HSE06 on r2SCAN geometries run on Zr-doped MgZnO₂ (Pmc2₁), 6.25% Zr_Mg, 1.3×10²¹ cm⁻³, chemically ordered alloy, periodic neutral impurities, r2SCAN lattice of the undoped host, spin-orbit coupling neglected (remark: this method missed its lab check) finished: optical effective mass along a of the undoped host in the rigid-band approximation at the same electron concentration = 0.567 m_e, m*_opt along b (rigid-band model of the undoped host at the same electron density) = 0.584 m_e, m*_opt ∥ c (undoped host, rigid bands, same n) = 0.574 m_e
r2SCAN run on β-Ga₂O₃ (space group C2/m) doped with 3.2×10²¹ cm⁻³ Re (8.33% substitution on the Ga sublattice), neutral dopant in a periodic supercell, site coordinated by 6 O, undoped r2SCAN lattice parameters, without SOC (remark: the same calculation in HSE06 missed its lab check; dopant states pin the Fermi level, so the carrier count is an estimate) finished: optical effective mass along a of the undoped host in the rigid-band approximation at the same electron concentration = 0.365 m_e, m*_opt along b (rigid-band model of the undoped host at the same electron density) = 0.362 m_e, m*_opt ⊥ ab (rigid-band model of the undoped host at the same electron density) = 0.352 m_e
r2SCAN run on In-doped MgZnO₂ (Pmc2₁), 6.25% In_Mg, 1.3×10²¹ cm⁻³, chemically ordered alloy, periodic neutral impurities, r2SCAN lattice of the undoped host, spin-orbit coupling neglected (remark: the same calculation in HSE06 missed its lab check) finished: optical effective mass along a of the undoped host in the rigid-band approximation at the same electron concentration = 0.496 m_e, m*_opt along b (rigid-band model of the undoped host at the same electron density) = 0.516 m_e, m*_opt ∥ c (undoped host, rigid bands, same n) = 0.505 m_e
LAK on r2SCAN geometries run on W-doped MgZnO₂ (Pmc2₁) with 3.12% of the Mg sites replaced by W (6.6×10²⁰ cm⁻³), ordered alloy, periodic neutral dopants, undoped r2SCAN lattice, site symmetry m, no SOC (remark: the same calculation in HSE06 missed its lab check; another form is close in energy, and other methods may prefer it) finished: optical effective mass along a of the undoped host in the rigid-band approximation at the same electron concentration = 0.432 m_e, m*_opt along b (rigid-band model of the undoped host at the same electron density) = 0.449 m_e, m*_opt ∥ c (undoped host, rigid bands, same n) = 0.442 m_e
HSE06 on r2SCAN geometries run on Al-doped MgZnO₂ (Pmc2₁), 6.25% Al_Mg, 1.3×10²¹ cm⁻³, chemically ordered alloy, periodic neutral impurities, r2SCAN lattice of the undoped host, spin-orbit coupling neglected (remark: this method missed its lab check) finished: optical effective mass along a of the undoped host in the rigid-band approximation at the same electron concentration = 0.480 m_e, m*_opt along b (rigid-band model of the undoped host at the same electron density) = 0.496 m_e, m*_opt ∥ c (undoped host, rigid bands, same n) = 0.488 m_e
LAK on r2SCAN geometries run on Nb-doped MgZnO₂ (Pmc2₁), 12.5% Nb_Mg, 2.6×10²¹ cm⁻³, chemically ordered alloy, periodic neutral impurities, r2SCAN lattice of the undoped host, spin-orbit coupling neglected (remark: the same calculation in HSE06 missed its lab check) finished: optical effective mass along a of the undoped host in the rigid-band approximation at the same electron concentration = 0.587 m_e, m*_opt along b (rigid-band model of the undoped host at the same electron density) = 0.606 m_e, m*_opt ∥ c (undoped host, rigid bands, same n) = 0.596 m_e